Computed values

Task: estimate the r2SCAN on r2SCAN+rVV10 geometries result for a C atom (in a molecule with no bond to the surface; bonded to H, 2 C and Hf; one of 8 alike) of intact adsorbed Hf(MeCp)2Me(OMe) on amorphous SiO2 bearing 4.1 OH groups per square nanometer (adsorbed at a surface density of 0.69 × 10¹⁴ per cm²) (remark: one small patch, and a learned potential made the glass; the surface is metastable, as it has a lower form).
Answer: initial-state Bader charge of C (no core hole) -0.09 e, final-state Bader charge of C, including the core-hole charge -1.28 e, adsorbate Bader electron gain in the core-hole state (overstates charge transfer) 0.06 and spread of the C 1s initial-state shifts across like atoms (highest minus lowest) 0.22 eV

Q: What does r2SCAN on r2SCAN+rVV10 geometries give for a C atom (bonded to 3 H and Al; 0.2 Å below the adsorbate-free surface's top heavy atom) of intact adsorbed AlMe2(OiPr) on amorphous HfO2 bearing 6.7 OH groups per square nanometer (adsorbed at a surface density of 0.84 × 10¹⁴ per cm²) (remark: one small patch, and a learned potential made the glass)?
A: The initial-state Bader charge of C (no core hole) is -0.73 e, the final-state Bader charge of C, including the core-hole charge is -1.34 e and the adsorbate Bader electron gain in the core-hole state (overstates charge transfer) is 0.11.